Simulation summary

compound  system  method  remark  result
pristine amorphous HfO2  HfCl4 adsorbed on a full inhibitor layer of aniline (bound by aniline → C6H6N* + H*; 1.7 per nm²), 1.19 nm² surface unit cell  transition-state theory on ωB97M-V//r²SCAN+rVV10  not checked against measurements; one patch of a glass that a learned potential made; with estimated vibrations  Arrhenius activation energy of molecular desorption (250 °C) 2.64 eV; log10 of the rate constant of molecular desorption in s⁻¹ (150 °C) -14.3; log10 of the rate constant of molecular desorption in s⁻¹ (250 °C) -8.3; log10 of the rate constant of molecular desorption in s⁻¹ (350 °C) -4.2
clean TiN(100)  MoCl5 adsorbed on a full inhibitor layer of ethanethiol (bound by EtSH → C2H5S* + ½ H2; 5.0 per nm²), supercell area 1.78 nm², p_gas = 10 Pa  transition-state theory on rev-vdW-DF2//r²SCAN+rVV10  not checked against measurements; its electronic state is in doubt; the adsorbed precursor is ionized, so this holds only at about one per cell; with estimated vibrations  log10 of the equilibrium fractional coverage by the intact molecule, ignoring reactions (400 °C) -8.1
bare W(110) surface  reaction Hf(NMe2)4 → C8H23HfN4* + H* (by C-H scission; Hf(NMe2)4 = tetrakis(dimethylamido)hafnium) at a full inhibitor layer of aniline (bound by aniline → C6H6N* + ½ H2; 2.7 per nm²), less one molecule per cell,, supercell area 1.48 nm², p_gas = 10 Pa  transition-state theory on rev-vdW-DF2//r²SCAN+rVV10  not checked against measurements; with estimated vibrations  log10 of the rate constant of the reaction from the adsorbed state in s⁻¹ (250 °C) 3.5
amorphous SiO2 with 4.1 OH per nm²  triisobutylaluminium adsorbed on a full inhibitor layer of (dimethylamino)trimethylsilane (bound by SiMe3(NMe2) + H* → SiC3H9* + C2H7N; 2.8 per nm²), 1.45 nm² cell, gas at 10 Pa  transition-state theory on optB88-vdW//r²SCAN+rVV10  not checked against measurements; one patch of a glass that a learned potential made; the slab has a lower form; with estimated vibrations  log10 of the equilibrium fractional coverage by the intact molecule, ignoring reactions (250 °C) -6.6